tetragonal Li₂Cu₄AlSi (P4/mmm) / DFT-r2SCAN / difference in reflectivity between polarization directions at a wavelength of 633 nm: 1 points / color coordinate difference a* − b*: 14
Ca4BiSb3 (Pm-3m) / DFT-r2SCAN / difference in reflectivity between polarization directions at a wavelength of 633 nm: 0 points / color coordinate difference a* − b*: 21
Na3Mo4O12 (Im-3) / DFT-r2SCAN / difference in reflectivity between polarization directions at a wavelength of 633 nm: 0 points / imaginary part of the interband dielectric function averaged over 800–2500 nm: 0.5 / volume-normalized absorption cross-section of a small spherical particle in water, averaged over λ = 700–1350 nm: 45.1 μm² per μm³ / volume-normalized absorption cross-section of a small spherical particle in water, averaged over λ = 400–700 nm: 4.3 μm² per μm³
cubic Sc₂AlO₄ (Fd3̄m) / DFT-r2SCAN / difference in reflectivity between polarization directions at a wavelength of 633 nm: 0 points / imaginary part of the interband dielectric function averaged over 800–2500 nm: 8.3 / volume-normalized absorption cross-section of a small spherical particle in water, averaged over λ = 700–1350 nm: 29.1 μm² per μm³ / volume-normalized absorption cross-section of a small spherical particle in water, averaged over λ = 400–700 nm: 7.7 μm² per μm³
cubic MgAlTi₆N₈ (Fm3̄m) / DFT-r2SCAN / difference in reflectivity between polarization directions at a wavelength of 633 nm: 0 points / color coordinate difference a* − b*: 30
orthorhombic Li₅MgHf₁₈N₂₄ (Cmmm) / DFT-r2SCAN / difference in reflectivity between polarization directions at a wavelength of 633 nm: 51 points / imaginary part of the interband dielectric function averaged over 800–2500 nm: 5.7 / volume-normalized absorption cross-section of a small spherical particle in water, averaged over λ = 700–1350 nm: 22.6 μm² per μm³ / volume-normalized absorption cross-section of a small spherical particle in water, averaged over λ = 400–700 nm: 16.6 μm² per μm³
orthorhombic Y₂MnTe₇ (Cmcm), wavelength: 633, thickness: 10 / r2SCAN+rVV10 / difference in reflectivity between polarization directions at a wavelength of 633 nm: 45 points
hexagonal Ba₂SrC₆F₅ (P6₃/mmc) / DFT-r2SCAN / difference in reflectivity between polarization directions at a wavelength of 633 nm: 72 points / imaginary part of the interband dielectric function averaged over 800–2500 nm: 0.1 / volume-normalized absorption cross-section of a small spherical particle in water, averaged over λ = 700–1350 nm: 41.3 μm² per μm³ / volume-normalized absorption cross-section of a small spherical particle in water, averaged over λ = 400–700 nm: 3.5 μm² per μm³
trigonal Li₂Zr₃N₄ (P3̄m1) / DFT-r2SCAN / difference in reflectivity between polarization directions at a wavelength of 633 nm: 6 points / color coordinate difference a* − b*: -20
CsRb8AuO (Cmcm), wavelength: 633, thickness: 10 / DFT-r2SCAN / difference in reflectivity between polarization directions at a wavelength of 633 nm: 21 points / volume-normalized absorption cross-section of a small spherical particle in water, averaged over λ = 400–700 nm: 19.4 μm² per μm³ / volume-normalized absorption cross-section of a small spherical particle in water, averaged over λ = 700–1350 nm: 49.9 μm² per μm³ / imaginary part of the interband dielectric function averaged over 800–2500 nm: 6.5
monoclinic Tm₂₆S₃₃ (Cm), wavelength: 633, thickness: 10 / DFT-r2SCAN / difference in reflectivity between polarization directions at a wavelength of 633 nm: 27 points
CuC5O2N2H3Br (Pmc21) / DFT-r2SCAN / difference in reflectivity between polarization directions at a wavelength of 633 nm: 3 points
Li2PtAl3O6 (P63/mmc) / DFT-r2SCAN / difference in reflectivity between polarization directions at a wavelength of 633 nm: 3 points / imaginary part of the interband dielectric function averaged over 800–2500 nm: 2.8 / volume-normalized absorption cross-section of a small spherical particle in water, averaged over λ = 700–1350 nm: 21.3 μm² per μm³ / volume-normalized absorption cross-section of a small spherical particle in water, averaged over λ = 400–700 nm: 13.9 μm² per μm³
tetragonal Sr₄TiTa₃O₁₂ (P4/mmm), wavelength: 633, thickness: 10 / DFT-r2SCAN / difference in reflectivity between polarization directions at a wavelength of 633 nm: 15 points / volume-normalized absorption cross-section of a small spherical particle in water, averaged over λ = 400–700 nm: 5.5 μm² per μm³ / volume-normalized absorption cross-section of a small spherical particle in water, averaged over λ = 700–1350 nm: 51.6 μm² per μm³ / imaginary part of the interband dielectric function averaged over 800–2500 nm: 8.1
tetragonal Ba₂TaO₄ (P4/mmm) / DFT-r2SCAN / difference in reflectivity between polarization directions at a wavelength of 633 nm: 2 points / imaginary part of the interband dielectric function averaged over 800–2500 nm: 6.5 / volume-normalized absorption cross-section of a small spherical particle in water, averaged over λ = 700–1350 nm: 39.9 μm² per μm³ / volume-normalized absorption cross-section of a small spherical particle in water, averaged over λ = 400–700 nm: 5.3 μm² per μm³
ZnSc8Hf4Zr2N15 (I4/m) / DFT-r2SCAN / difference in reflectivity between polarization directions at a wavelength of 633 nm: 14 points / color coordinate difference a* − b*: 58
cubic MgTi₃N₄ (Pm3̄m) / DFT-r2SCAN / difference in reflectivity between polarization directions at a wavelength of 633 nm: 0 points / color coordinate difference a* − b*: 14
tetragonal Ca₃In₄O₈ (I4/mmm) / DFT-r2SCAN / difference in reflectivity between polarization directions at a wavelength of 633 nm: 23 points / imaginary part of the interband dielectric function averaged over 800–2500 nm: 1.8 / volume-normalized absorption cross-section of a small spherical particle in water, averaged over λ = 700–1350 nm: 50.6 μm² per μm³ / volume-normalized absorption cross-section of a small spherical particle in water, averaged over λ = 400–700 nm: 2.9 μm² per μm³
Li8Cu16GaSi7 (Fm-3m) / DFT-r2SCAN / difference in reflectivity between polarization directions at a wavelength of 633 nm: 0 points / color coordinate difference a* − b*: 54
MgPtSn (F-43m) / DFT-r2SCAN / difference in reflectivity between polarization directions at a wavelength of 633 nm: 0 points / imaginary part of the interband dielectric function averaged over 800–2500 nm: 21.0 / volume-normalized absorption cross-section of a small spherical particle in water, averaged over λ = 700–1350 nm: 2.1 μm² per μm³ / volume-normalized absorption cross-section of a small spherical particle in water, averaged over λ = 400–700 nm: 42.2 μm² per μm³
monoclinic K₁₂WO₆ (P2₁/c) / DFT-r2SCAN / difference in reflectivity between polarization directions at a wavelength of 633 nm: 19 points / imaginary part of the interband dielectric function averaged over 800–2500 nm: 5.8 / volume-normalized absorption cross-section of a small spherical particle in water, averaged over λ = 700–1350 nm: 58.8 μm² per μm³ / volume-normalized absorption cross-section of a small spherical particle in water, averaged over λ = 400–700 nm: 9.4 μm² per μm³
monoclinic Ga₁₁SiO₁₈ (Cm) / DFT-r2SCAN / difference in reflectivity between polarization directions at a wavelength of 633 nm: 0 points / imaginary part of the interband dielectric function averaged over 800–2500 nm: 0.1 / volume-normalized absorption cross-section of a small spherical particle in water, averaged over λ = 700–1350 nm: 22.4 μm² per μm³ / volume-normalized absorption cross-section of a small spherical particle in water, averaged over λ = 400–700 nm: 1.0 μm² per μm³
trigonal LiMg₃Pd₂AgSn₃ (P3m1) / r2SCAN+rVV10 / difference in reflectivity between polarization directions at a wavelength of 633 nm: 3 points / color coordinate difference a* − b*: 39
rhombohedral K₆Na₆WO₆ (R3̄) / DFT-r2SCAN / difference in reflectivity between polarization directions at a wavelength of 633 nm: 7 points / imaginary part of the interband dielectric function averaged over 800–2500 nm: 8.6 / volume-normalized absorption cross-section of a small spherical particle in water, averaged over λ = 700–1350 nm: 28.2 μm² per μm³ / volume-normalized absorption cross-section of a small spherical particle in water, averaged over λ = 400–700 nm: 30.8 μm² per μm³
Hg2TeF5 (Cm) / DFT-r2SCAN / difference in reflectivity between polarization directions at a wavelength of 633 nm: 86 points
BaSr2BiF4 (P4/mmm) / DFT-r2SCAN / difference in reflectivity between polarization directions at a wavelength of 633 nm: 70 points / imaginary part of the interband dielectric function averaged over 800–2500 nm: 0.1 / volume-normalized absorption cross-section of a small spherical particle in water, averaged over λ = 700–1350 nm: 41.4 μm² per μm³ / volume-normalized absorption cross-section of a small spherical particle in water, averaged over λ = 400–700 nm: 4.1 μm² per μm³
half-Heusler MgPtSb / DFT-r2SCAN / difference in reflectivity between polarization directions at a wavelength of 633 nm: 0 points / imaginary part of the interband dielectric function averaged over 800–2500 nm: 9.5 / volume-normalized absorption cross-section of a small spherical particle in water, averaged over λ = 700–1350 nm: 7.5 μm² per μm³ / volume-normalized absorption cross-section of a small spherical particle in water, averaged over λ = 400–700 nm: 25.6 μm² per μm³
cubic Li₈Cu₃HgGe₄ (P4̄3m) / r2SCAN+rVV10 / difference in reflectivity between polarization directions at a wavelength of 633 nm: 0 points / color coordinate difference a* − b*: 50
orthorhombic KBaSr₂Ca₄Nb₈O₂₄ (Pmmm) / DFT-r2SCAN / difference in reflectivity between polarization directions at a wavelength of 633 nm: 20 points / color coordinate difference a* − b*: 35
In2Ge2O6F (Fd-3m) / r2SCAN+rVV10 / difference in reflectivity between polarization directions at a wavelength of 633 nm: 0 points / imaginary part of the interband dielectric function averaged over 800–2500 nm: 2.2 / volume-normalized absorption cross-section of a small spherical particle in water, averaged over λ = 700–1350 nm: 13.7 μm² per μm³ / volume-normalized absorption cross-section of a small spherical particle in water, averaged over λ = 400–700 nm: 2.8 μm² per μm³
hexagonal HfTiN₂ (P6₃/mmc), wavelength: 633, thickness: 10 / DFT-r2SCAN / difference in reflectivity between polarization directions at a wavelength of 633 nm: 24 points
cubic Si₁₅C₁₆P (I4̄3m) / DFT-r2SCAN / difference in reflectivity between polarization directions at a wavelength of 633 nm: 0 points / imaginary part of the interband dielectric function averaged over 800–2500 nm: 0.0 / volume-normalized absorption cross-section of a small spherical particle in water, averaged over λ = 700–1350 nm: 15.5 μm² per μm³ / volume-normalized absorption cross-section of a small spherical particle in water, averaged over λ = 400–700 nm: 1.6 μm² per μm³